amorphous In-Ga-Zn oxide (In:Ga:Zn = 3:2:1), O atom (bonded to 2 In and 1 Ga; to 3 In and 1 Ga without the defect; 3.04 Å from the defect) at an O vacancy holding one H (charge -1; as H on metal; the missing O was bonded to 2 In and 1 Ga; nearest metals Ga at 1.7 Å, In at 1.8 Å, In at 2.2 Å, Ga at 3.1 Å and Ga at 3.4 Å)
functional: LAK on r2SCAN geometries
remark: such values missed their lab check; a learned potential made the glass; it may ionize in a larger cell; metals trap two of the electrons, and in HSE06 such forms are almost never as stable as charge +1
NQCC C_Q for ¹⁷O: 3.99 MHz

amorphous In-Zn-O with In:Zn = 1:2, O atom (bonded to 1 In and 3 Zn; 3.07 Å from the defect) at an O vacancy with one H 2.9 Å away (charge -1; as H on metal; the missing O was bonded to 4 Zn; the metals nearest to the vacant site are Zn at 1.5 Å, Zn at 1.6 Å, Zn at 1.8 Å, Zn at 2.3 Å and Zn at 3.2 Å)
functional: LAK on r2SCAN geometries
remark: such values missed their lab check; a learned potential made the glass; it may ionize in a larger cell; metals trap two of the electrons, and in HSE06 such forms are almost never as stable as charge +1
NQCC C_Q for ¹⁷O: -3.06 MHz

amorphous In-Ga-O with In:Ga = 1:2, O atom (bonded to 1 In and 2 Ga at 1.83 to 2.25 Å), pristine, quenched model 4
functional: HSE06 on r2SCAN geometries
remark: such values missed their lab check; a learned potential made the glass
NQCC C_Q for ¹⁷O: 5.40 MHz

amorphous Ga2O3, O atom (bonded to 3 Ga; 3.61 Å from the defect) at interstitial H (charge -1; as a hydroxyl; nearest metals Ga at 2.4 Å, Ga at 2.4 Å, Ga at 2.5 Å, Ga at 3.0 Å and Ga at 3.2 Å)
functional: HSE06 on r2SCAN geometries
remark: such values missed their lab check; a learned potential made the glass; metals trap two of the electrons
NQCC C_Q for ¹⁷O: 5.48 MHz

amorphous In-Ga-Zn-O (In:Ga:Zn = 2:3:1), O atom (bonded to 1 In and 2 Ga; 2.85 Å from the defect) at an O vacancy with one H 2.5 Å away (charge -1; as H on metal; the missing O was bonded to 2 Ga and 1 Zn; the metals nearest to the vacant site are Ga at 1.4 Å, Zn at 1.6 Å, Ga at 2.9 Å, Ga at 3.4 Å and Zn at 3.4 Å)
functional: HSE06 on r2SCAN geometries
remark: such values missed their lab check; a learned potential made the glass; metals trap two of the electrons, and in HSE06 such forms are almost never as stable as charge +1
NQCC C_Q for ¹⁷O: 3.92 MHz

amorphous In-Ga-O with In:Ga = 1:1, O atom (bonded to 2 In and 1 Ga at 1.90 to 2.05 Å), pristine, quenched model 7
functional: HSE06 on r2SCAN geometries
remark: such values missed their lab check; a learned potential made the glass
NQCC C_Q for ¹⁷O: 2.20 MHz

amorphous Ga-Zn oxide (Ga:Zn = 5:1), O atom (bonded to 3 Ga; 3.68 Å from the defect) at interstitial H (charge -1; as a hydroxyl; nearest metals Ga at 2.3 Å, Ga at 2.4 Å, Ga at 2.6 Å, Ga at 2.7 Å and Zn at 3.1 Å)
functional: LAK on r2SCAN geometries
remark: such values missed their lab check; a learned potential made the glass; metals trap two of the electrons
NQCC C_Q for ¹⁷O: 5.35 MHz

amorphous In-Ga-Zn oxide (In:Ga:Zn = 2:1:3), O atom (of a hydroxyl; neighbours Zn at 2.00 Å (which has 4 O), In at 2.14 Å (5 O), In at 2.15 Å (5 O); H at 0.980 Å; 0.98 Å from the defect) at an O vacancy with two H 3.6 and 3.9 Å away (charge +2; as one H on metal and a hydroxyl; the missing O was bonded to 1 In and 3 Zn; the metals nearest to the vacant site are Zn at 1.7 Å, Zn at 2.2 Å, Zn at 2.2 Å, In at 2.5 Å and Zn at 3.0 Å)
functional: r2SCAN meta-GGA
remark: such values missed their lab check; a learned potential made the glass
NQCC C_Q for ¹⁷O: -5.53 MHz
asymmetry η_Q of the quadrupole coupling tensor: 0.11

amorphous In-Ga-O with In:Ga = 2:1, O atom (bonded to 3 In and 1 Ga; 2.97 Å from the defect) at interstitial H (charge +1; as a hydroxyl; nearest metals In at 2.5 Å, In at 2.7 Å, Ga at 2.7 Å, In at 2.7 Å and In at 2.9 Å)
functional: HSE06 on r2SCAN geometries
remark: such values missed their lab check; a learned potential made the glass
NQCC C_Q for ¹⁷O: -2.28 MHz

amorphous In-Ga-Zn-O (In:Ga:Zn = 3:1:1), O atom (bonded to 3 In and 1 Zn; 2.67 Å from the defect) at an O vacancy (charge 0; the missing O was bonded to 3 In and 1 Zn; nearest metals In at 1.8 Å, In at 2.1 Å, Zn at 2.4 Å, In at 2.4 Å and Ga at 2.9 Å)
functional: HSE06 on r2SCAN geometries
remark: such values missed their lab check; a learned potential made the glass
NQCC C_Q for ¹⁷O: 1.77 MHz

amorphous In-Zn oxide (In:Zn = 2:1), O atom (of a hydroxyl; neighbours Zn at 1.93 Å (which has 4 O), Zn at 2.19 Å (5 O), In at 2.44 Å (6 O); H at 0.986 Å; 0.99 Å from the defect) at interstitial H (charge -1; as a hydroxyl; nearest metals Zn at 2.5 Å, Zn at 2.6 Å, In at 2.7 Å, In at 2.8 Å and In at 2.9 Å)
functional: HSE06 on r2SCAN geometries
remark: such values missed their lab check; a learned potential made the glass; metals trap two of the electrons, and in HSE06 such forms are almost never as stable as charge +1; includes a lasting rearrangement of the glass
NQCC C_Q for ¹⁷O: -4.42 MHz
asymmetry η_Q of the quadrupole coupling tensor: 0.81

amorphous In-Ga-Zn-O (In:Ga:Zn = 5:1:3), O atom (bonded to 2 In and 2 Zn; to 1 In and 2 Zn without the defect; 3.80 Å from the defect) at an O vacancy holding one H (charge -1; as H on metal; the missing O was bonded to 4 In; nearest metals In at 1.7 Å, In at 1.8 Å, In at 2.2 Å, In at 2.4 Å and Zn at 3.2 Å)
functional: LAK on r2SCAN geometries
remark: such values missed their lab check; a learned potential made the glass; it may ionize in a larger cell; metals trap two of the electrons, and in HSE06 such forms are almost never as stable as charge +1
NQCC C_Q for ¹⁷O: -1.27 MHz

amorphous In-Ga-Zn oxide (In:Ga:Zn = 4:1:1), O atom (bonded to 4 In; 3.94 Å from the defect) at an O vacancy holding two H (charge 0; as two H on metals; the missing O was bonded to 4 In; nearest metals In at 2.1 Å, In at 2.2 Å, In at 2.3 Å, In at 2.4 Å and Ga at 3.2 Å)
functional: LAK on r2SCAN geometries
remark: such values missed their lab check; a learned potential made the glass
NQCC C_Q for ¹⁷O: 1.60 MHz

amorphous Ga-Zn-O with Ga:Zn = 1:1, O atom (bonded to 3 Ga at 1.86 to 1.90 Å), pristine, quenched model 6
functional: HSE06 on r2SCAN geometries
remark: such values missed their lab check; a learned potential made the glass
NQCC C_Q for ¹⁷O: 5.90 MHz

amorphous In-Ga-Zn-O (In:Ga:Zn = 2:1:1), O atom (bonded to 1 In, 2 Ga and 1 Zn; 2.73 Å from the defect) at interstitial H (charge -1; as H on metal; nearest metals Ga at 1.6 Å, In at 2.6 Å, Ga at 2.7 Å, Zn at 2.7 Å and Ga at 2.8 Å)
functional: HSE06 on r2SCAN geometries
remark: such values missed their lab check; a learned potential made the glass; usually not the lowest form at this charge
NQCC C_Q for ¹⁷O: -1.72 MHz

In₂O₃ (amorphous), O atom (bonded to 4 In; 3.02 Å from the defect) at interstitial H (charge +1; as a hydroxyl; nearest metals In at 2.4 Å, In at 2.6 Å, In at 2.7 Å, In at 2.9 Å and In at 3.0 Å)
functional: LAK on r2SCAN geometries
remark: such values missed their lab check; a learned potential made the glass
NQCC C_Q for ¹⁷O: 1.85 MHz